DFT results

ordered Ta$_{0.5}$Nb$_{0.5}$C (P3m1, trigonal) by GGA-PBEsol → electronic DOS in a window of about ±0.4 eV centered on the Fermi energy 0.321 states/eV per atom